Calculated properties

* Ge solute atom at the Σ9 (221) symmetric tilt grain boundary about the [1-10] axis in body-centred cubic Mo, on the Mo site under the strongest compression, 1 solute/0.89 nm²: r2SCAN meta-GGA (remark: this method missed its lab check) segregation energy ΔE$_{seg}$ from a bulk Mo substitutional site (negative if bound) -1.28 eV